First-principles data

[PBEsol] Ba2Si (dibarium silicide) (space group Pnma), (001) surface plane, 5.0 Å film: γ_surf = 0.37 J m⁻²
[r2SCAN+rVV10] Ti-Fe-Ga compound Ti5Fe4Ga (space group P4/mmm), (101) surface plane, 11.5 Å film (remark: doubtful: it includes the strain energy of another functional's geometry): γ_surf = 3.01 J m⁻²
[SevenNet-l3i5 (machine-learned potential)] Al2SiSe (space group I-42d), (110) surface plane, 8.0 Å film: γ_surf = 0.55 J m⁻²
[r2SCAN] Co-Cu compound Co2Cu5 (space group C2/m), (100) surface plane, 8.2 Å film: γ_surf = 1.96 J m⁻²
[EAM (force field)] Ti-Co-Cu compound Ti2CoCu (space group P4mm), (110) surface plane, 4.3 Å film: γ_surf = 1.59 J m⁻²
[HSE06] Ba2MgSn6 (space group P-3m1), (11-20) surface, 10.4 Å film (remark: doubtful: it includes the strain energy of another functional's geometry): γ_surf = 0.50 J m⁻²
[r2SCAN] Rh-Pt compound Rh5Pt4 (space group I4/mmm), (001) surface plane, 5.8 Å film: γ_surf = 2.34 J m⁻²
[HISS+SOC] perovskite strontium hafnium sulfide (space group Pnma), (100) surface plane, 7.0 Å film (remark: doubtful: it includes the strain energy of another functional's geometry): γ_surf = 0.63 J m⁻²
[MEAM (force field)] CoAl3 (space group P63/mmc), (0001) surface, 7.5 Å film: γ_surf = 1.34 J m⁻²
[HSE06] Hf-Co-Au compound Hf2Co2Au (space group P4/mbm), (100) surface plane, 6.9 Å film (remark: doubtful: it includes the strain energy of another functional's geometry): γ_surf = 2.14 J m⁻²
[vdW-DF-C09] Mg-Zr-Rh-In compound MgZrRhIn (space group F-43m), (110) surface plane, 7.0 Å film (remark: doubtful: it includes the strain energy of another functional's geometry): γ_surf = 1.72 J m⁻²
[PBEsol] MgCN2 (space group R-3m), (10-10) surface, 5.6 Å film (remark: doubtful: the cells may differ in a second way, such as a distortion that only some of them made, so their differences needn't come from the stated change): γ_surf = 1.12 J m⁻²
[SevenNet-l3i5 (machine-learned potential)] Tl2CdGeS4 (space group I-42m), (001) surface plane, 6.5 Å film: γ_surf = 0.52 J m⁻²
[HSE06] Sr-Mg-Zn compound Sr2Mg6Zn3 (space group P-62m), (10-10) surface plane, 14.7 Å film (remark: doubtful: it includes the strain energy of another functional's geometry): γ_surf = 0.65 J m⁻²
[SOGGA] sodium gold oxide (Na3AuO2) (space group P4_2/mnm), (100) surface plane, 14.5 Å film (remark: doubtful: it includes the strain energy of another functional's geometry): γ_surf = 0.53 J m⁻²
[BEEF-vdW] La-Ir-Cu compound La2Ir2Cu (space group Immm), (100) surface plane, 6.4 Å film (remark: doubtful: it includes the strain energy of another functional's geometry): γ_surf = 1.15 J m⁻²